With DFT-LDA, we obtain for rock-salt BaO (under +1.5% shear between [001] and [110]) a strain energy of 0.529 meV/atom and a shearing stress of 0.557 GPa. Calculations on Sn2Si4C3Ge3 (Pmm2) (+1% biaxial strain in the (010) plane) with MACE-MPA-0 (machine-learned potential) yield a strain energy of 1.734 meV/atom and an average in-plane normal stress (+ tensile, − compressive) of 1.573 GPa. Calculations on Zn4Hg3Se3Te4 (R3m) (+1% biaxial strain in the (0001) plane) with SG4 yield a strain energy of 1.272 meV/atom and an average in-plane normal stress (+ tensile, − compressive) of 0.783 GPa. Calculations on Cu6Ba3SiGe2 (C2/m, #12) (+1.5% (001) biaxial strain) with DFT (r2SCAN) (remark: doubtful) yield a strain energy of 5.660 meV/atom. With SevenNet-l3i5 (machine-learned potential), we obtain for In2CdCu2Se5 (Cm, #8) (+0.8% (001) biaxial strain) a strain energy of 0.597 meV/atom and an average in-plane normal stress (+ tensile, − compressive) of 0.454 GPa. With DFT (PBEsol), we obtain for Cu3N (Pm-3m) (+1.6% biaxial strain in the (110) plane) a strain energy of 3.744 meV/atom and an average in-plane normal stress (+ tensile, − compressive) of 2.772 GPa. With MACE-MPA-0 (machine-learned potential), we obtain for AuSrGe2 (Cmcm, #63) ((001) biaxial strain, ε_∥ = +2%, ε_⊥ = 0) a strain energy of 6.971 meV/atom and an average in-plane normal stress (+ tensile, − compressive) of 2.266 GPa. With DFT (r2SCAN), we obtain for rutile MgF2 (-1% (001) biaxial strain) a strain energy of 1.799 meV/atom and an average in-plane normal stress (+ tensile, − compressive) of -2.137 GPa. Calculations on Pd7Al3 (C2/m) (-0.8% biaxial strain in the (010) plane) with SevenNet-l3i5 (machine-learned potential) yield a strain energy of 0.929 meV/atom and an average in-plane normal stress (+ tensile, − compressive) of -1.274 GPa. With CHGNet 0.3.0 (machine-learned potential), we obtain for tetragonal WB (uniaxial strain ∥ [100]: +1.5%) a strain energy of -0.273 meV/atom and a tension-positive uniaxial stress of -0.114 GPa. With DFT (r2SCAN), we obtain for Mo2TiHfO10 (P-1, #2) (uniaxial strain ∥ [001]: +0.8%) a strain energy of 0.734 meV/atom and a tension-positive uniaxial stress of 1.959 GPa. With rev-vdW-DF2, we obtain for SnCdO2 (Pmn21, #31) (under uniaxial strain of +1.5% in the [010] direction, other dimensions fixed) a strain energy of 0.230 meV/atom and a tension-positive uniaxial stress of 0.569 GPa. Calculations on Sr6Pt2Au (P-31m) (-1.2% biaxial strain in the (0001) plane) with MS-PBEl yield a strain energy of 1.748 meV/atom and an average in-plane normal stress (+ tensile, − compressive) of -0.549 GPa. With MACE-MPA-0 (machine-learned potential), we obtain for Mo3WTa (Cm, #8) ((001) biaxial strain, ε_∥ = -3.6%, ε_⊥ = 0) a strain energy of 106.6 meV/atom and an average in-plane normal stress (+ tensile, − compressive) of -32.35 GPa. Calculations on D024 Pt3Ti ((0001) biaxial strain, ε_∥ = +2%, ε_⊥ = 0) with DFT (r2SCAN) yield a strain energy of 20.49 meV/atom and an average in-plane normal stress (+ tensile, − compressive) of 10.60 GPa. With MACE-MPA-0 (machine-learned potential), we obtain for Nb5W4 (I4/mmm) (-1% biaxial strain in the (001) plane) a strain energy of 5.299 meV/atom and an average in-plane normal stress (+ tensile, − compressive) of -4.975 GPa.